Simulation summary

According to r²SCAN, planar-constrained hexagonal h-GaN with 8.33% of the cations replaced by Zn and 8.33% by Hf (clamped to the wurtzite phase's (0001) plane at -2% biaxial strain, one quasi-random Ga40Zn4Hf4N48 cell) (remark: not checked against measurements) has an energy above the wurtzite film of 543.8 meV per formula unit. At the LDA level, planar-constrained hexagonal h-AlN with 16.7% of the cations replaced by Mg and 16.7% by Ti (clamped to the wurtzite phase's (0001) plane at -2% biaxial strain, one quasi-random Al32Mg8Ti8N48 cell) (remark: not checked against measurements) shows an energy above the wurtzite film of 372.5 meV per formula unit.